First-principles data

Cd diffusion along the Σ5 (310)[001] symmetric tilt grain boundary in fcc Cu was studied in RPBE (remark: the same calculation in r2SCAN missed its lab check), where its migration energy of the substitutional cadmium–copper vacancy complex along [1-30] equals 1.31 eV and its Cd interstitial(cy) migration barrier along [1-30] equals 1.26 eV.